Computed values

With DFT-PBEsol, we obtain for polar orthorhombic HfO₂ (space group 29) with cation-site Y at 6.25% and compensating O vacancies on 1.56% of the O sublattice ((001) thin film under 0% epitaxial strain, equal biaxial, one Hf₃₀Y₂O₆₃ SQS supercell, single-domain, Cartesian 1 along the longest lattice vector of the polar cell, 3 along +P with fluorite as the zero of polarization) (remark: not checked against measurements) a C11 of 371 GPa, a C22 of 381 GPa, a C33 of 377 GPa, a C23 of 128 GPa, a C13 of 117 GPa and a C12 of 148 GPa.
Calculations on polar orthorhombic Hf₀.₅Zr₀.₅O₂ (space group 29) with cation-site Y at 12.5% and compensating O vacancies on 3.12% of the O sublattice ((111) thin film under -2% epitaxial strain, equal biaxial, one Hf₁₄Zr₁₄Y₄O₆₂ SQS supercell, single-domain, Cartesian 1 along the longest lattice vector of the polar cell, 3 along +P with fluorite as the zero of polarization) with DFT-PBEsol (remark: not checked against measurements) yield a C11 of 365 GPa, a C22 of 387 GPa, a C33 of 389 GPa, a C23 of 142 GPa, a C13 of 136 GPa and a C12 of 160 GPa.
With DFT-PBEsol, we obtain for wz-Ga₀.₇₅Sc₀.₂₅N with a cation-site In concentration of 12.5% (zero pressure, one Ga₃₀Sc₁₂In₆N₄₈ SQS, single-domain state) (remark: not checked against measurements) a C11 of 269 GPa, a C12 of 131 GPa, a C13 of 113 GPa, a C33 of 241 GPa and a C44 of 70 GPa.
Calculations on w-AlN:B with B at 25% of cation sites, located in every other (0001) cation plane (monodomain state, Al₃₆B₁₂N₄₈ cell at its equilibrium lattice parameters) with DFT (LDA) (remark: not checked against measurements) yield a C11 of 389 GPa, a C12 of 136 GPa, a C13 of 127 GPa, a C33 of 423 GPa and a C44 of 125 GPa.
With hybrid DFT (HSE06), we obtain for wz-Al₀.₇₅Sc₀.₂₅N with a cation-site In concentration of 2.08% (zero pressure, one Al₃₅Sc₁₂InN₄₈ SQS, single-domain state) (remark: not checked against measurements) a C11 of 330 GPa, a C12 of 146 GPa, a C13 of 128 GPa, a C33 of 251 GPa and a C44 of 105 GPa.
Calculations on Pca2₁ ZrO₂ with 12.5% Ti on the cation sites ((111) thin film under 0% epitaxial strain, equal biaxial, one Zr₂₈Ti₄O₆₄ SQS supercell, single-domain, Cartesian 1 along the longest lattice vector of the polar cell, 3 along +P with fluorite as the zero of polarization) with r2SCAN+rVV10 (remark: not checked against measurements) yield a C11 of 247 GPa, a C22 of 351 GPa, a C33 of 345 GPa, a C23 of 95 GPa, a C13 of 43 GPa and a C12 of 78 GPa.
With DFT (r2SCAN), we obtain for polar orthorhombic (Pca21) Hf0.5Zr0.5O2 with Al on 6.25% of the cation sites, Ce on 3.12% of the cation sites and compensating vacancies on 1.56% of the O sites (stress-free, one quasi-random Zr15Hf14Al2CeO63 cell, single domain, axis 1 the long one and 3 along the polarization as counted from fluorite) (remark: not checked against measurements) a C11 of 325 GPa, a C22 of 383 GPa, a C33 of 372 GPa, a C23 of 129 GPa, a C13 of 100 GPa and a C12 of 131 GPa.
With DFT (r2SCAN), we obtain for polar orthorhombic Hf₀.₅Zr₀.₅O₂ (space group 29) with cation-site Ga at 12.5% and compensating O vacancies on 3.12% of the O sublattice ((111) thin film under 0% epitaxial strain, equal biaxial, one Hf₁₄Zr₁₄Ga₄O₆₂ SQS supercell, single-domain, Cartesian 1 along the longest lattice vector of the polar cell, 3 along +P with fluorite as the zero of polarization) (remark: not checked against measurements; the polar phase is strongly distorted) a C11 of 301 GPa, a C22 of 360 GPa, a C33 of 366 GPa, a C23 of 124 GPa, a C13 of 84 GPa and a C12 of 118 GPa.
With DFT-PBEsol, we obtain for polar orthorhombic HfO₂ (space group 29) with cation-site Mg at 6.25% and compensating O vacancies on 3.12% of the O sublattice ((001) thin film under 0% epitaxial strain, equal biaxial, one Hf₃₀Mg₂O₆₂ SQS supercell, single-domain, Cartesian 1 along the longest lattice vector of the polar cell, 3 along +P with fluorite as the zero of polarization) (remark: not checked against measurements) a C11 of 355 GPa, a C22 of 374 GPa, a C33 of 385 GPa, a C23 of 129 GPa, a C13 of 111 GPa and a C12 of 142 GPa.
Calculations on polar orthorhombic (Pca21) Hf0.5Zr0.5O2 with Ce on 18.8% of the cation sites (stress-free, one quasi-random Hf13Zr13Ce6O64 cell, single domain, axis 1 the long one and 3 along the polarization as counted from fluorite) with DFT-PBEsol (remark: not checked against measurements) yield a C11 of 337 GPa, a C22 of 378 GPa, a C33 of 372 GPa, a C23 of 140 GPa, a C13 of 122 GPa and a C12 of 146 GPa.
With r2SCAN+rVV10, we obtain for polar orthorhombic HfO₂ (space group 29) with cation-site Ca at 3.12% and compensating O vacancies on 1.56% of the O sublattice ((111) thin film under +1% epitaxial strain, equal biaxial, one Hf₃₁CaO₆₃ SQS supercell, single-domain, Cartesian 1 along the longest lattice vector of the polar cell, 3 along +P with fluorite as the zero of polarization) (remark: not checked against measurements) a C11 of 360 GPa, a C22 of 392 GPa, a C33 of 392 GPa, a C23 of 125 GPa, a C13 of 106 GPa and a C12 of 137 GPa.
Calculations on wz-AlN with a cation-site B concentration of 4.17% ((0001) monodomain film, in-plane biaxial strain -1%, a single quasi-random Al₄₆B₂N₄₈ configuration) with r2SCAN+rVV10 (remark: not checked against measurements) yield a C11 of 436 GPa, a C12 of 158 GPa, a C13 of 111 GPa, a C33 of 421 GPa and a C44 of 121 GPa.